Formula, Symmetry, System, Theory, Largest shift of a host atom [Å]
orthorhombic tridymite (SiO2), "C222_1, orthorhombic", "Cu_i⁰ defect, cell size N_atoms = 36", PBEsol, 0.958
rutile TiO2, P42/mnm, "neutral H interstitial, 24-atom cell", r2SCAN, 0.236
trigonal Hg3 Se1 Te2, "P3m1, trigonal", "H_i⁰ defect, cell size N_atoms = 24", PBEsol, 0.677
TaNb2W4Al, P4/mmm, "neutral Ta-on-W antisite, 32-atom cell", r2SCAN, 0.050
cubic Hf1 Mg4 N4, "P-43m, cubic", "Mg_i⁰ defect, cell size N_atoms = 36", PBEsol, 2.419
KMnAs, P4/nmm, "neutral O interstitial, 24-atom cell", PBEsol, 0.162
wurtzite MgTe, -, "Li_i⁰ defect, cell size N_atoms = 36", PBE, 0.079
hexagonal ordered Cd0.5Zn0.5S, "P6_3mc, hexagonal", "S_i⁰ defect, cell size N_atoms = 32", PBE, 1.125